DFT results

layered hexagonal (held flat) AlN with Y on 33.3% of the cation sites, clamped to the wurtzite phase's (0001) plane at -1% biaxial strain, one quasi-random Al32Y16N48 cell / DFT (PBEsol) (remark: not checked against measurements) / lattice constant a: 3.317 Å / lattice constant c: 4.946 Å
Mn-substituted ZnO in the layered hexagonal phase, kept flat, with Mn at 4.17% cation-site occupancy, stress-free, Zn46Mn2O48 SQS supercell, one configuration / DFT-LDA (remark: not checked against measurements) / lattice constant a: 3.376 Å / lattice constant c: 4.423 Å
polar o-ZrO2 co-doped on the cation sublattice with Sc (12.5%) and Mo (6.25%), stress-free, Zr26Sc4Mo2O64 SQS supercell, one configuration / HSE06 hybrid DFT (remark: not checked against measurements) / lattice constant a: 5.304 Å / lattice constant b: 5.048 Å / lattice constant c: 5.079 Å
coherent, periodic (110) multilayer of perovskite-phase BaTiO3 and BaZrO3, 3 and 1 cation planes in turn, stress-free, space group Pmm2, pseudocubic axes a ≤ b / DFT-LDA (remark: not checked against measurements) / lattice constant a: 3.971 Å / lattice constant b: 3.971 Å / lattice constant c: 4.076 Å / volume per formula unit: 64.28 Å³ / mean bond angle at the anions that join octahedra: 174.9 degrees
layered hexagonal Al0.75Sc0.25N co-doped with 4.17 cat% Mg and 4.17 cat% Si, held flat, stress-free, Al32Sc12Si2Mg2N48 SQS supercell, one configuration / DFT (PBEsol) (remark: not checked against measurements) / lattice constant a: 3.405 Å / lattice constant c: 4.237 Å
layered hexagonal GaN co-doped with 8.33 cat% Ca and 8.33 cat% Zr, held flat, pinned to the wurtzite polymorph's (0001) surface mesh, biaxial in-plane strain of +2%, cation disorder from a single Ga40Ca4Zr4N48 SQS / DFT (PBEsol) (remark: not checked against measurements) / lattice constant a: 3.335 Å / lattice constant c: 4.829 Å
layered hexagonal AlN co-doped with 8.33 cat% Zn and 8.33 cat% Ti, held flat, pinned to the wurtzite polymorph's (0001) surface mesh, biaxial in-plane strain of +3%, cation disorder from a single Al40Zn4Ti4N48 SQS / DFT (PBEsol) (remark: not checked against measurements) / lattice constant a: 3.239 Å / lattice constant c: 4.315 Å
rock salt AlN with Be on 4.17% of the cation sites and Sn on 4.17% of the cation sites, stress-free, one quasi-random Al44Be2Sn2N48 cell / r2SCAN meta-GGA (remark: not checked against measurements) / lattice constant a: 4.066 Å
polar o-HfO2 co-doped on the cation sublattice with Y (6.25%) and W (3.12%), stress-free, Hf29Y2WO64 SQS supercell, one configuration / r2SCAN meta-GGA (remark: not checked against measurements) / lattice constant a: 5.260 Å / lattice constant b: 5.046 Å / lattice constant c: 5.074 Å
(Zn, W)-codoped AlN in the rocksalt structure (12.5% and 4.17% of cation sites, respectively), stress-free, Al40Zn6W2N48 SQS supercell, one configuration / DFT (PBEsol) (remark: not checked against measurements) / lattice constant a: 4.101 Å
polar o-Hf0.5Zr0.5O2 co-doped on the cation sublattice with Y (6.25%) and W (3.12%), stress-free, Zr15Hf14Y2WO64 SQS supercell, one configuration / r2SCAN meta-GGA (remark: not checked against measurements) / lattice constant a: 5.279 Å / lattice constant b: 5.067 Å / lattice constant c: 5.093 Å
Mg/Sn co-substituted wurtzite GaN with cation-site fractions of 16.7% Mg and 16.7% Sn, stress-free, Ga32Mg8Sn8N48 SQS supercell, one configuration / r2SCAN+rVV10 (remark: not checked against measurements) / lattice constant a: 3.259 Å / lattice constant c: 5.271 Å
HfO2 (polar orthorhombic Pca2₁) doped with Tb on 18.8% of the cation sublattice and charge-balanced by vacancies on 4.69% of O sites, stress-free, Hf26Tb6O61 SQS supercell, one configuration / r2SCAN+rVV10 (remark: not checked against measurements; the polar phase is strongly distorted) / lattice constant a: 5.223 Å / lattice constant b: 5.122 Å / lattice constant c: 5.109 Å
CoAl (Pm-3m), under a sustained equitriaxial tensile stress of 2 GPa / RPBE / lattice constant a: 2.885 Å [observed: CoAl (β, Pm-3m) at ambient pressure: a = 2.854 Å]
rock salt GaN with Mg on 25% of the cation sites and W on 8.33% of the cation sites, stress-free, one quasi-random Ga32Mg12W4N48 cell / r2SCAN meta-GGA (remark: not checked against measurements) / lattice constant a: 4.274 Å
layered hexagonal (held flat) Al0.67Sc0.33N with Zn on 4.17% of the cation sites and Hf on 4.17% of the cation sites, stress-free, one quasi-random Al28Sc16Hf2Zn2N48 cell / DFT-LDA (remark: not checked against measurements) / lattice constant a: 3.428 Å / lattice constant c: 4.274 Å
C-substituted perovskite BaZrO3 (1 C on Zr sites per 8 formula units), stress-free R3m crystal, a ≤ b ≤ c along the pseudocubic cell edges / r2SCAN+rVV10 (remark: not checked against measurements; its symmetry isn't settled) / lattice constant a: 4.192 Å / lattice constant b: 4.192 Å / lattice constant c: 4.192 Å / volume per formula unit: 73.68 Å³ / mean bond angle at the anions that join octahedra: 170.7 degrees / largest deviation of a cell angle from 90°: 0.6 degrees
(Li, Ta)-codoped GaN in the rocksalt structure (12.5% and 12.5% of cation sites, respectively), stress-free, Ga36Li6Ta6N48 SQS supercell, one configuration / r2SCAN meta-GGA (remark: not checked against measurements) / lattice constant a: 4.264 Å
BaTiO3-based perovskite alloy with 6 Ca on the Ba sublattice and 6 Zr on the Ti sublattice per 8 formula units, single quasirandom supercell relaxed to zero stress, Cc, pseudocubic axes ordered a ≤ b ≤ c / r2SCAN+rVV10 (remark: not checked against measurements) / lattice constant a: 4.006 Å / lattice constant b: 4.006 Å / lattice constant c: 4.036 Å / volume per formula unit: 64.76 Å³
polar o-HfO2 co-doped on the cation sublattice with Ca (6.25%) and Nb (12.5%), stress-free, Hf26Nb4Ca2O64 SQS supercell, one configuration / DFT (PBEsol) (remark: not checked against measurements) / lattice constant a: 5.230 Å / lattice constant b: 5.014 Å / lattice constant c: 5.060 Å
polar o-Hf0.5Zr0.5O2 co-doped on the cation sublattice with Ga (3.12%) and P (3.12%), stress-free, Hf15Zr15GaPO64 SQS supercell, one configuration / r2SCAN meta-GGA (remark: not checked against measurements) / lattice constant a: 5.286 Å / lattice constant b: 5.047 Å / lattice constant c: 5.078 Å
polar orthorhombic (Pca21) ZrO2 with Tb on 12.5% of the cation sites and compensating vacancies on 3.12% of the O sites, stress-free, one quasi-random Zr28Tb4O62 cell / DFT-LDA (remark: not checked against measurements; a more distorted form of the stress-free polar phase is lower) / lattice constant a: 5.226 Å / lattice constant b: 5.061 Å / lattice constant c: 5.109 Å
zinc blende Al0.75Sc0.25N with compensating vacancies on 2.08% of the cation sites and compensating vacancies on 2.08% of the N sites, stress-free, one quasi-random Al35Sc12N47 cell / r2SCAN+rVV10 / lattice constant a: 4.491 Å
polar orthorhombic (Pca21) HfO2 with Li on 6.25% of the cation sites and compensating vacancies on 4.69% of the O sites, stress-free, one quasi-random Hf30Li2O61 cell / r2SCAN+rVV10 (remark: not checked against measurements) / lattice constant a: 5.193 Å / lattice constant b: 5.027 Å / lattice constant c: 5.074 Å